The 11 non-hydroxyl O atoms (those within 4 Å of the defect) at interstitial H (charge +1; as a hydroxyl; nearest metals Zn at 2.4 Å, Zn at 2.4 Å, Zn at 2.4 Å, In at 2.5 Å and In at 2.7 Å) in amorphous In-Zn oxide (In:Zn = 1:3) was studied in r²SCAN (remark: not checked against measurements; a learned potential made the glass; without the cell's charged background, about 0.2 eV higher per unit of positive charge), where its site-averaged initial-state O 1s CLBE shift relative to the same sites without the defect equals 0.08 eV.
Within PBEsol on r2SCAN geometries, the model's 12 O atoms bonded to two Hf and one Ti in the monoclinic HfO2(001) in a stack of metal-insulator-metal stack (monoclinic HfO₂(001), Ti₃AlC(001) electrodes) (remark: atoms' shifts narrowly missed their lab check; one small model of the interface; the stack's own moments are left out; the shift's zero is unsure by a few tenths of an eV) is found to have a mean initial-state O 1s binding energy relative to its average 3 to 5.5 Å from the metal electrode in (001)-oriented monoclinic HfO₂ of -0.18 eV, a lowest initial-state O 1s XPS chemical shift, referenced to the average peak position in monoclinic HfO₂(001) between 3 and 5.5 Å from the metal of -0.40 eV and a max. initial-state O 1s BE shift vs. the mean line in m-HfO₂(001) 3–5.5 Å from the metal of 0.13 eV.